Computed values

According to HSE06, Y on Ge's site next to Y on Ge's site in α-quartz GeO2 (P3121) (charge -1, spin 1/2, about C1 symmetry, nucleus: O with 2 Ge at 1.77 to 1.93 Å and 1 Y at 2.37 Å, part of the defect, 2.42 Å from the atom with the most spin) (remark: this charge is never the stable one; the sign means little, as η is near 1) has a ¹⁷O quadrupole coupling constant of -5.83 MHz and an electric field gradient asymmetry parameter of 0.93.